DFT results

Co₂Pd₂Ni₃ (Cm, no. 8), applied [010]–[100] shear of +4.5% by PBEsol => electronic DOS in a window of about ±0.2 eV centered on the Fermi energy 1.139 states/eV per atom, spin polarization ratio near the Fermi energy -75.65 %, maximum spin magnetic moment on a single atom 1.890 Bohr magnetons, E(ε) − E(0) 10.15 meV per atom, shear component of the stress tensor 6.096 GPa